CHGNet 0.3.0 (machine-learned potential) predicts that Ta2NiIrPt2Zn2 in C222 (+1.6% biaxial strain in the (001) plane) (remark: without LO-TO splitting) has an ω_max(Γ) of 154 1/cm. DFT-HSE06 predicts that rutile IrO2 (remark: without LO-TO splitting) has an ω_max(Γ) of 771 1/cm. When it is measured, the highest zone-centre phonon is 752 cm⁻¹ (rutile, A1g, highest of Raman-active modes only, Raman scattering). DFT-r2SCAN predicts that GeHfMo in Pnma, orthorhombic (ε_biax = +1% in the (010) plane) (remark: without LO-TO splitting) has an ω_max(Γ) of 303 1/cm. SevenNet-0+D3(BJ) (machine-learned potential) gives LiAlSn2O6 in R3 (remark: without LO-TO splitting) an ω_max(Γ) of 679 1/cm. DFT-PBEsol gives Ca4Pt2FeNiN2 in I4/mmm (remark: without LO-TO splitting) an ω_max(Γ) of 873 1/cm. DFT-PBEsol predicts that CuNb in P4/mmm, tetragonal (remark: without LO-TO splitting) has an ω_max(Γ) of 239 1/cm. DFT-HSE06 predicts that Fe2MnSi in Fm-3m, cubic (+3.6% [110]/[001] shear strain) (remark: doubtful: the cells may be in different spin or electronic states, so their differences needn't come from the stated change; without LO-TO splitting) has an ω_max(Γ) of 319 1/cm. DFT-PBEsol predicts that Al2As3In in Imm2, orthorhombic (ε_biax = -2.4% in the (001) plane) (remark: without LO-TO splitting) has an ω_max(Γ) of 364 1/cm.